Calculated properties

Compound & Functional & Remark & Energy of the substitutional F above the most stable state of F there [eV] & Energy of the pair of substitutional F and a vacancy on Ru sites above the most stable state of F there [eV] & Energy of the interstitial F above the most stable state of F there [eV] \\
\hline
F diffusion along the Σ7 (21-30)[0001] symmetric tilt grain boundary in hcp Ru & r²SCAN & this method missed its lab check & 0.00 & 0.46 & 0.07 \\